| Compound | Space group | Functional | Remark | Energy of formation [eV/atom] | experimental value |
|---|---|---|---|---|---|
| IrNi4Ag | P3m1 | PBEsol | - | 0.2 | - |
| SrSiF6 | R-3 | PBEsol | - | -3.6 | - |
| Mo5Mn3 | P4/mmm | PET-OMat-S (machine-learned potential) | - | 0.1 | - |
| Zr3Mo13 | Amm2 | PET-MAD-S 1.6 (machine-learned potential) | - | 0.0 | - |
| Fe2Te3 | R-3 | SevenNet-0 (machine-learned potential) | - | -0.1 | - |
| Co4IrAl5 | P4/mmm | optB88-vdW | doubtful: it includes the strain energy of another functional's geometry | -0.7 | - |
| Ge3Si2C | Cm | TM | doubtful: it includes the strain energy of another functional's geometry | 0.2 | - |
| LaPtInO6 | P312 | rev-vdW-DF2 | doubtful: it includes the strain energy of another functional's geometry | -1.7 | - |
| IrNi3SiGe | P-6m2 | RPA@r²SCAN | - | -0.2 | - |
| HfZrCuAuSn4 | Pmm2 | PBEsol | - | -0.4 | - |
| FeAl2B2 | P4/mbm | r2SCAN | - | -0.1 | - |
| rock salt InN | - | RPA@PBEsol | doubtful: it includes the strain energy of another functional's geometry | 0.2 | InN (P63mc): formation enthalpy = -4.8 kcal/mol (298 K) |
| PbZnSe2 | I-42d | PET-OMAD-S (machine-learned potential) | - | -0.4 | - |
| NbRu2Pt | P4/mmm | optB88-vdW | doubtful: it includes the strain energy of another functional's geometry | -0.4 | - |
| Mg2LaRh | Cmcm | PET-MAD-S 1.6 (machine-learned potential) | - | -0.5 | - |
| Sc6Se5 | C2/m | PET-MAD-S 1.6 (machine-learned potential) | - | -1.6 | - |